Calculated properties

With PBEsol, we obtain for MnP-type CrP(001) surface (11.9 Å thick film) (remark: doubtful) a near-Fermi-level density of states (DOS, window half-width ≈ 0.2 eV) of 1.095 states/eV per atom. With SCAN, we obtain for ordered In0.75Al0.25P (No. 38) a directional harmonic mean hole mass ⟨1/mh*⟩⁻¹ of 0.235 m_e. With LDA, we obtain for Ni3Pt(001) surface (No. 15) (7.3 Å thick film) a near-Fermi-level density of states (DOS, window half-width ≈ 0.2 eV) of 1.804 states/eV per atom, a spin polarisation of the electronic states near the Fermi level of -74.60 % and a highest spin moment of any atom of 0.757 μ_B. With PBEsol, we obtain for Nb2TaCN2(010) surface (No. 44) (6.6 Å thick film) (remark: doubtful: it includes the strain energy of another functional's geometry) a surface energy σ of 1.91 J/m2. Calculations on the (110) surface of beta-Y2Si2O7 (C2/m) (5.4 Å film) with r2SCAN+rVV10 yield an IP of 6.34 eV. Calculations on an isolated sheet of Bi2Sc2As3I3 (No. 12) (1 layer thick) with LDA (remark: doubtful: it includes the strain energy of another functional's geometry) yield a formation enthalpy of -0.80 eV per atom. With MACE-MPA-0 (machine-learned potential), we obtain for Mo substituting for Hf in HfNbCN (R3m) (1 in 7) a ΔE_sub of 2.49 eV. Calculations on an isolated sheet of NiCaPI (No. 160) (2L) with PBE+D3(BJ) (remark: doubtful) yield a vacuum work function of 5.33 eV. With PET-OMat-S+D3(BJ) (machine-learned potential), we obtain for an In-on-W substitution in 3R-WS2 (No. 160) (1 in every 16 substituted) a ΔE_sub of 4.24 eV. Calculations on a sheet of Fe6SSe5 (Pm) (2 layers) with rev-vdW-DF2 (remark: doubtful) yield a near-Fermi-level density of states (DOS, window half-width ≈ 0.2 eV) of 0.686 states/eV per atom. Calculations on a neutral Al vacancy in Nb2AlC MAX phase (P63/mmc) (32-atom cell, from the pure elements) with PBE yield a formation energy of 3.18 eV. Calculations on HfSi(10-10) surface (No. 194) (6.5 Å thick film) with PBE yield a vacuum work function of 4.47 eV. Calculations on MoNbS4 (No. 51) with LDA (remark: doubtful) yield a near-Fermi-level density of states (DOS, window half-width ≈ 0.4 eV) of 0.452 states/eV per atom. Calculations on a Ga-on-Zn substitution in Zn3V (No. 221) (1 in every 24 substituted) with LDA yield a near-Fermi-level density of states (DOS, window half-width ≈ 0.4 eV) of 0.444 states/eV per atom. With PBE+D3(BJ), we obtain for an isolated sheet of BiSb3Se3Te3 (No. 8) (1 layer thick) a conduction band minimum below the vacuum level of 4.69 eV. With HSE06, we obtain for a sheet of GeIBr an IP of 6.36 eV.